Q: What does revTPSS give for Pb3HgS2Te2 (P4/mmm)?
A: The density of states within about 0.2 eV of the Fermi energy is 0.319 states/eV per atom.

Q: What does GGA-PBEsol give for CuCo (P-6m2, #187)?
A: The density of states within about 0.2 eV of the Fermi energy is 1.032 states/eV per atom, the average Fermi velocity is 3.169 10⁵ m/s, the electron spin polarization in an energy window around E_F is -66.67 % and the highest spin magnetic moment among all atomic sites is 1.655 Bohr magnetons.

Q: What does GGA-PBEsol give for NiPtRu2 (P4/mmm, #123) (uniaxial ε_[100] = +2.4%, ε_⊥ = 0)?
A: The density of states within about 0.2 eV of the Fermi energy is 1.689 states/eV per atom, the average Fermi velocity is 3.003 10⁵ m/s, the E(ε) − E(0) is 9.920 meV atom⁻¹ and the axial stress under uniaxial loading (tensile positive) is 10.18 GPa.

Task: estimate the LDA result for CuAg2Co (Pmm2, #25) (at 12 GPa).
Answer: density of states within about 0.2 eV of the Fermi energy 0.888 states/eV per atom, electron spin polarization in an energy window around E_F -67.81 % and highest spin magnetic moment among all atomic sites 1.580 Bohr magnetons